DFT results

With r²SCAN on HSE06 geometries, we obtain for Mg on In's site next to a vacancy of O in bixbyite In2O3 in Ia-3 (charge +2, spin 1/2, on the In site with 6 O at a mean 2.19 Å, about C1 symmetry, nucleus: In with 6 O at 2.11 to 2.27 Å, 2.27 Å from the atom with the most spin) (remark: the isotropic part lacks core polarization) an isotropic ¹¹⁵In hyperfine coupling a of -61.7 MHz and an axial ¹¹⁵In hyperfine coupling b (A∥ = a + 2b) of -1.90 MHz.
With DD-PBE0 on HSE06 geometries, we obtain for the vacancy–vacancy complex (Vac<sub>Zn</sub>–Vac<sub>Zn</sub>) in IGZO in P2/m (Ga and Zn ordered in rows, charge -1, spin 1/2, about C1 symmetry, nucleus: In with 6 O at 2.08 to 2.27 Å, 2.27 Å from the atom with the most spin) (remark: the isotropic part lacks core polarization) an isotropic ¹¹⁵In hyperfine coupling a of -46.2 MHz and an axial ¹¹⁵In hyperfine coupling b (A∥ = a + 2b) of 2.30 MHz.